First-principles data

compound  system  theory  remark  result
gaseous Sc(OEt)3  name: triethoxoscandium  binary-encounter-Bethe (BEB) theory on G0W0 levels//ωB97X-D3(BJ)  not checked against measurements  peak electron-impact total ionization cross section (TICS) 27.5 Å²; electron energy at the peak of the ionisation cross section 78 eV
gaseous Se(tBu)2  name: bis(tert-butyl)selenium  binary-encounter-Bethe (BEB) theory on Hartree-Fock orbitals with an ωB97M-V threshold  this method missed its lab check  peak electron-impact total ionization cross section (TICS) 25.6 Å²
gaseous Si(NiPr2)  name: (diisopropylamido)silicon  binary-encounter-Bethe (BEB) theory on Hartree-Fock orbitals with an ωB97M-V threshold  this method missed its lab check  peak electron-impact total ionization cross section (TICS) 21.6 Å²
gaseous Ti(OiPr)3  name: triisopropoxotitanium  binary-encounter-Bethe (BEB) theory on G0W0 levels//ωB97X-D3(BJ)  not checked against measurements  peak electron-impact total ionization cross section (TICS) 36.1 Å²; electron energy at the peak of the ionisation cross section 78 eV
gaseous Ru(CO)4(PMe3)  name: tetracarbonyl(trimethylphosphine)ruthenium  binary-encounter-Bethe (BEB) theory on G0W0 levels//ωB97X-D3(BJ)  not checked against measurements  peak electron-impact total ionization cross section (TICS) 31.4 Å²; electron energy at the peak of the ionisation cross section 80 eV
gaseous IF5  name: iodine pentafluoride  binary-encounter-Bethe (BEB) theory on G0W0 levels//ωB97X-D3(BJ)  this method missed its lab check  peak electron-impact total ionization cross section (TICS) 9.53 Å²
gaseous PO2H  name: hydridodioxophosphorus  binary-encounter-Bethe (BEB) theory on G0W0 levels//ωB97X-D3(BJ)  this method missed its lab check  peak electron-impact total ionization cross section (TICS) 6.01 Å²
gaseous OsO2F  name: fluorodioxoosmium  binary-encounter-Bethe (BEB) theory on G0W0 levels//ωB97X-D3(BJ)  not checked against measurements  peak electron-impact total ionization cross section (TICS) 8.85 Å²; electron energy at the peak of the ionisation cross section 96 eV
gaseous MgCp(OSiMe3)  name: (cyclopentadienyl)(trimethylsiloxo)magnesium  binary-encounter-Bethe (BEB) theory on Hartree-Fock orbitals with an ωB97M-V threshold  this method missed its lab check  peak electron-impact total ionization cross section (TICS) 26.1 Å²
gaseous BCl2(NMe2)  name: dichloro(dimethylamino)borane  binary-encounter-Bethe (BEB) theory on G0W0 levels//ωB97X-D3(BJ)  this method missed its lab check  peak electron-impact total ionization cross section (TICS) 16.6 Å²
gaseous Te(tBu)Cl  name: (tert-butyl)chlorotellurium  binary-encounter-Bethe (BEB) theory on G0W0 levels//ωB97X-D3(BJ)  this method missed its lab check  peak electron-impact total ionization cross section (TICS) 20.8 Å²
gaseous Se(iPr)Cl  name: chloro(isopropyl)selenium  binary-encounter-Bethe (BEB) theory on G0W0 levels//ωB97X-D3(BJ)  this method missed its lab check  peak electron-impact total ionization cross section (TICS) 16.7 Å²